First-principles data

At the DFT (PBEsol) level, Pt9MnHf2 [No. 123] shows a density of states within about 0.4 eV of the Fermi level of 0.517 states/eV per atom, a spin polarisation near the Fermi level of 22.86 %, a shear modulus (Hill average) of 107.6 GPa, a Young's modulus (Hill average) of 282.6 GPa, an elastic constant C11 of 352.4 GPa and an elastic constant C12 of 203.2 GPa.